r2SCAN meta-GGA run on Sc2YAl2N5 (R-3m) finished: volume = 10.8 Å³/atom
BEEF-vdW run on Sc3S4 (I4/mmm), -1.6% biaxial strain in the (100) plane finished: volume = 19.4 Å³/atom
PET-OMAD-S (machine-learned potential) run on Zr4GaGeC2 (P-6m2) finished: volume = 16.3 Å³/atom
PET-OMat-S (machine-learned potential) run on CrCo2Al (Fm-3m) finished: volume = 11.6 Å³/atom
HSE06 hybrid DFT run on BiIr2Hf2Sb (P-4m2, #115) finished: volume = 21.2 Å³/atom
r2SCAN+SOC run on Cd3STe2 (P63mc, #186) finished: volume = 31.8 Å³/atom
HSE06 hybrid DFT run on Cu2BeGeSe4 (I-4, #82) finished: volume = 20.4 Å³/atom
r2SCAN+D3(BJ) run on Nb3TaSe2 (P4mm, #99), (001) in-plane biaxial strain of -1.5% finished: volume = 18.4 Å³/atom
r2SCAN meta-GGA run on Ni2YCa (P4/mmm, #123) finished: volume = 19.6 Å³/atom
r2SCAN meta-GGA run on Al2Ni2RuGe (I4/mmm, #139) finished: volume = 12.4 Å³/atom
PET-OMat-S (machine-learned potential) run on Al2CuCo3 (P4mm, #99) finished: volume = 11.8 Å³/atom
vdW-DF-C09 run on ZrAgCu4 (F-43m) finished: volume = 13.6 Å³/atom
rVV10 run on VSe2 (R3m, #160), under 4 GPa finished: volume = 19.3 Å³/atom
HSEsol run on Ni4Sr3BaSi4 (I4mm, #107), (100) in-plane biaxial strain of +1.5% finished: volume = 24.2 Å³/atom
r2SCAN meta-GGA run on In5NP4 (R3m, #160), +3% uniaxial deformation along [0001] finished: volume = 24.0 Å³/atom
DFT (PBEsol) run on TaNb5AsSb5 (Imm2) finished: volume = 20.1 Å³/atom
MACE-MPA-0 (machine-learned potential) run on Al2In4NSb5 (Pm, #6) finished: volume = 29.9 Å³/atom
HSE06 hybrid DFT run on La2Zn2Sn (Immm) finished: volume = 26.0 Å³/atom
PET-OMAD-S+D3(BJ) (machine-learned potential) run on TiSi2C3 (P3m1), -0.5% biaxial strain in the (10-10) plane finished: volume = 10.9 Å³/atom
r2SCAN meta-GGA run on pseudobrookite-type TiAl2O5, +1% uniaxial deformation along [001] finished: volume = 10.2 Å³/atom
EAM (force field) run on Au3Pt (C2/m, #12) finished: volume = 16.4 Å³/atom
HSE06 hybrid DFT run on Na2SnZrTe4 (P2/m) finished: volume = 30.7 Å³/atom
DFT (PBEsol) run on HgKNaTe (F-43m, #216) finished: volume = 30.4 Å³/atom
DFT-LDA run on TaNbSi3C5 (P3m1), at 1.5 GPa finished: volume = 11.5 Å³/atom
r2SCAN meta-GGA run on Hf3NiN (Cmcm) finished: volume = 15.5 Å³/atom
SevenNet-l3i5 (machine-learned potential) run on In2LaRbCl6 (R3, #146) finished: volume = 40.7 Å³/atom
DFT (PBEsol) run on ZnBeS2 (Pmn21, #31) finished: volume = 16.6 Å³/atom
CHGNet 0.3.0+D3(BJ) (machine-learned potential) run on InGa3P4 (Pm) finished: volume = 21.1 Å³/atom
vdW-DF3-opt2 run on Mg2CdZnO4 (P-4m2), at 2 GPa finished: volume = 12.8 Å³/atom
BEEF-vdW run on VSbO5 (P4/nmm, #129) finished: volume = 15.2 Å³/atom
BEEF-vdW run on In2NiPd (Fm-3m, #225) finished: volume = 17.3 Å³/atom
HSE06 hybrid DFT run on GaZnTiHf (I-4m2, #119) finished: volume = 16.9 Å³/atom